Calculations on the (110) face of As1 La2 Te1 (P4/mmm) (9.4 Å slab) with AM05 (remark: doubtful: it includes the strain energy of another functional's geometry) yield a surface energy σ of 0.49 J m-2. With PBEsol+DMFT, we obtain for V5Sb4 (vanadium antimonide) (I4/m) a largest local d moment surviving at long times in the paramagnet of 0.401 Bohr magnetons, a largest equal-time local magnetic moment of any d shell of 2.001 Bohr magnetons and a QP mass enhancement of 1.480. Calculations on LaTiAlGe2 (lanthanum titanium aluminum germanide) (I-4m2) with r²SCAN yield a volume per atom of 20.3 Å3/atom. Calculations on As substituting for S (site 2 of 3) in Sr2ZnS3 (Pnma) (1 in 24) with SOGGA (remark: doubtful: it includes the strain energy of another functional's geometry) yield a substitutional energy of 3.12 eV.